Simulation summary

Calculations on an O atom (bonded to 1 Ga and 2 Zn; 3.34 Å from the defect) at an O vacancy (charge +2; the missing O was bonded to 1 Ga and 2 Zn; nearest metals Zn at 2.3 Å, Zn at 3.0 Å, Ga at 3.4 Å, Zn at 3.5 Å and Ga at 3.6 Å) in amorphous InGaZnO4 (a-InGaZnO4) with r²SCAN (remark: such values missed their lab check; a learned potential made the glass; includes a lasting rearrangement of the glass) yield a ¹⁷O NMR quadrupolar coupling parameter C_Q of 4.58 MHz and an EFG tensor asymmetry of 0.38.